First-principles data

HSE06@PBE gives wurtzite GaN [P63mc] a calculated lowest direct band-gap energy E_dir of 3.208 eV. In the lab, it shows a band gap of 3.4 eV (wurtzite, at Γ).